Calculated properties

r²SCAN gives As2PtSr (Cmcm) a C11 of 123 GPa, a C12 of 56.8 GPa, a C13 of 58.0 GPa, a C22 of 149 GPa, a C23 of 59.8 GPa and a C33 of 146 GPa.
r²SCAN gives B2CIr2La (I4/mmm) a C11 of 318 GPa, a C12 of 204 GPa, a C13 of 165 GPa, a C33 of 342 GPa, a C44 of 60.7 GPa and a C66 of 156 GPa.